DFT results

With r2SCAN, we obtain for Ba4AgCuO6 (space group #63) (temperature: 600 K) a lattice thermal conductivity within one 100 nm grain (a) of 1.6 W/(m K), a lattice thermal conductivity within one 100 nm grain (b) of 1.4 W/(m K) and a lattice thermal conductivity within one 100 nm grain (c) of 1.4 W/(m K). Calculations on electrons in Sr3In2P4 (space group Pnnm) with r²SCAN with spin–orbit coupling (remark: The undoped crystal's own electrons and holes change the coefficient by 10 μV/K or more up to 10¹⁸ per cm³ at 900 K, and the second set's often at heavier doping and lower temperature too. Those values hang on the gap, and on giving electrons and holes the same relaxation time. r2SCAN usually makes a gap too narrow. HSE06 gives these bands a gap of 1.33 eV) yield a highest power factor over relaxation time (with a coefficient of at least 100 microvolt per K, 300 K) of 8.2 ×10¹⁰ W/(m K² s). With r2SCAN, we obtain for pyrite-type tin(IV) oxide (temperature: 600 K) a median free path (heat carriers) of 20 nm, a median speed (heat carriers) of 3.4 km/s and a median lifetime (heat carriers) of 5.4 ps. With r2SCAN, we obtain for AgMnCrS4 (space group #74) (temperature: 300 K) (remark: metallic, and in good metals electrons carry most of the heat; the lattice part leaves out scattering by electrons, so may be too high) a lattice thermal conductivity within one 100 nm grain (a) of 3.3 W/(m K), a lattice thermal conductivity within one 100 nm grain (b) of 3.8 W/(m K) and a lattice thermal conductivity within one 100 nm grain (c) of 3.5 W/(m K).